DFT results

## substitutional P on Ge or Si sites at the Ge/Si0.25Ge0.75(001) interface, 1.59×10¹⁴ atoms/cm²
r2SCAN meta-GGA results
remark: the alloy is an ordered stand-in
segregation energy (from the interior of Si0.25Ge0.75): -0.01 eV
segregation energy (from the interior of Ge): -0.09 eV
partition energy (inside Ge less inside Si0.25Ge0.75): 0.08 eV

## Cl in an interfacial interstitial site of the Ge-on-Si(110) heterostructure, 0.8×10¹⁴ atoms/cm²
r2SCAN meta-GGA results
remark: another sort of site lies lower
segregation energy (from the interior of Si): -0.24 eV
segregation energy (from the interior of Ge): -0.01 eV

## antimony substituting for nitrogen at the Pd(001)/GaN(0001) interface, 1.42×10¹⁴ atoms/cm²
HSE06 hybrid DFT results
remark: the reference site may not be converged; a lone dopant may differ; an idealized interface; the same calculation in r2SCAN failed its lab check on Si and Ge
segregation energy (from the interior of GaN): -6.28 eV

## Cl as an interstitial at the interface of NiSi2(111) on Si(111), type A, 1.95×10¹⁴ per cm²
HSE06 hybrid DFT results
remark: another sort of site lies lower; an idealized interface; the same calculation in r2SCAN failed its lab check
segregation energy (from the interior of Si): -0.64 eV
segregation energy (from the interior of NiSi2): -3.10 eV
partition energy (inside NiSi2 less inside Si): 2.46 eV
shift of the electron barrier (doped less clean): 0.01 eV

## Ge impurity on the Si site at the interface between C54-phase TiSi2(311) and Si(111), 0.43×10¹⁴ atoms/cm²
r2SCAN meta-GGA results
remark: the contact is strongly strained; an idealized interface; this method failed its lab check
segregation energy (from the interior of Si): -0.07 eV
segregation energy (from the interior of C54-TiSi2): -0.25 eV

## Pt in place of Ti at the interface of Ti3SiC2(0001) on 4H-SiC(0001), 3.05×10¹⁴ per cm²
r2SCAN meta-GGA results
remark: an idealized interface; this method failed its lab check on Si and Ge
segregation energy (from the interior of Ti3SiC2): 0.29 eV
shift of the electron barrier (doped less clean): -0.44 eV

## interfacial O occupying the As site at the Pt(001)/GaAs(001) contact, 1.56×10¹⁴ atoms/cm²
HSE06 hybrid DFT results
remark: the reference site may not be converged; a lone dopant may differ; an idealized interface; the same calculation in r2SCAN failed its lab check on Si and Ge
segregation energy (from the interior of GaAs): -1.63 eV

## As_Ge substitutional impurity at the TiGe2(010)∥Ge(001) interface, 1.24×10¹⁴ atoms/cm²
HSE06 hybrid DFT results
remark: the contact is strongly strained; the reference site may not be converged; an idealized interface; the same calculation in r2SCAN failed its lab check
segregation energy (from the interior of Ge): -1.24 eV
segregation energy (from the interior of TiGe2): -0.27 eV
partition energy (inside TiGe2 less inside Ge): -0.97 eV

## Ti5Si3(0001)//Si0.5Ge0.5(111) interface, P on Ge/Si site, 1.88×10¹⁴ atoms/cm²
HSE06 hybrid DFT results
remark: another sort of site lies lower; the contact is strongly strained; the reference site may not be converged; an idealized interface; the same calculation in r2SCAN failed its lab check
segregation energy (from the interior of Si0.5Ge0.5): -2.16 eV
segregation energy (from the interior of Ti5Si3): -0.78 eV
partition energy (inside Ti5Si3 less inside Si0.5Ge0.5): -1.38 eV

## Al_Si substitutional impurity at the TiSi(001)∥Si(111) interface, 1.95×10¹⁴ atoms/cm²
HSE06 hybrid DFT results
remark: a nearly equal site gives another shift; the contact is strongly strained; an idealized interface; the same calculation in r2SCAN failed its lab check
segregation energy (from the interior of Si): -1.12 eV
segregation energy (from the interior of TiSi): -0.58 eV
partition energy (inside TiSi less inside Si): -0.54 eV

## substitutional Pt on the Au site at the Au(001)/InP(001) interface, 1.43×10¹⁴ atoms/cm²
HSE06 hybrid DFT results
remark: an idealized interface; the same calculation in r2SCAN failed its lab check on Si and Ge
segregation energy (from the interior of Au): -0.31 eV
shift of the electron barrier (doped less clean): 0.04 eV

## nitrogen substituting for oxygen at the Au(001)/β-Ga2O3(100) interface, 2.83×10¹⁴ atoms/cm²
HSE06 hybrid DFT results
remark: an idealized interface; the same calculation in r2SCAN failed its lab check on Si and Ge
segregation energy (from the interior of β-Ga2O3): -1.49 eV
shift of the electron barrier (doped less clean): 0.68 eV

## Sb_Ge substitutional impurity at the PtGe2(100)∥Ge(001) interface, 1.55×10¹⁴ atoms/cm²
HSE06 hybrid DFT results
remark: the contact is strongly strained; the reference site may not be converged; a lone dopant may differ; an idealized interface; the same calculation in r2SCAN failed its lab check
segregation energy (from the interior of Ge): -1.37 eV
segregation energy (from the interior of PtGe2): -0.72 eV
partition energy (inside PtGe2 less inside Ge): -0.65 eV

## B_Si substitutional impurity at the NiSi(100)∥Si(111) interface, 1.3×10¹⁴ atoms/cm²
r2SCAN meta-GGA results
remark: a nearly equal site gives another shift; the contact is strongly strained; the reference site may not be converged; an idealized interface; this method failed its lab check
segregation energy (from the interior of Si): -0.60 eV
segregation energy (from the interior of NiSi): -1.10 eV
partition energy (inside NiSi less inside Si): 0.50 eV

## C in place of Si at the interface of C54-TiSi2(311) on Si(111), 1.3×10¹⁴ per cm²
r2SCAN meta-GGA results
remark: another sort of site lies lower; the contact is strongly strained; a lone dopant may differ; an idealized interface; this method failed its lab check
segregation energy (from the interior of Si): -0.80 eV
segregation energy (from the interior of C54-TiSi2): -2.02 eV
partition energy (inside C54-TiSi2 less inside Si): 1.22 eV

## B_Si substitutional impurity at the WSi2(110)∥Si(001) interface, 1.12×10¹⁴ atoms/cm²
HSE06 hybrid DFT results
remark: the reference site may not be converged; an idealized interface; the same calculation in r2SCAN failed its lab check
segregation energy (from the interior of Si): -1.35 eV
segregation energy (from the interior of WSi2): -1.79 eV
partition energy (inside WSi2 less inside Si): 0.44 eV